Computed values

When the encounter complex in the gas-phase silyl-transfer reaction between MoBr4 and SiHCl3 yielding Mo(SiCl3)Br3 and HBr (triplet state) is calculated with ωB97X-D3(BJ), the Mo-Br distance (bond that the reaction breaks) is 2.38 Å, the Mo-Br Mayer bond order (bond that the reaction breaks) is 1.11, the H-Si distance (bond that the reaction breaks) is 1.46 Å, the H-Si Mayer bond order (bond that the reaction breaks) is 0.94, the Mo-Si distance (bond that the reaction forms) is 3.79 Å and the Mo-Si Mayer bond order (bond that the reaction forms) is 0.00. We ran ωB97X-D3(BJ) on the gas-phase reaction MoO2Br2 + Si(NH2)4 → MoO2(NH2)Br + SiBr(NH2)3 (second reactant: a molecular model of an amino group; surface modeled: silicon nitride) and found that its Mo-Br distance (reacting bond in the first reactant) is 2.38 Å, its Mo-Br Mayer bond order (reacting bond in the first reactant) is 1.03, its Hirshfeld charge on the Mo in the first reactant is 0.83 e, its Si-N distance (reacting bond in the second reactant) is 1.72 Å, its Si-N Mayer bond order (reacting bond in the second reactant) is 1.18 and its Hirshfeld charge on the Si in the second reactant is 0.46 e.